Computed values

## interstitially dissolved boron just under the stepped (211) face of iridium, 1.4 B atoms/nm², most stable site up to 2.15 Å deep
rev-vdW-DF2 results
lowest of the three vibrational frequencies of B (host atoms fixed): 389 cm-1
ν_mid(B) (middle of 3 modes, fixed host): 438 cm-1
highest of the three B normal-mode frequencies in a rigid host: 707 cm-1